First-principles data

We ran PBEsol on the (10-10) surface of Sn2NiF6 [P-3] (15.2 Å film) and found that its magnetic moment is 0.22 μB per atom.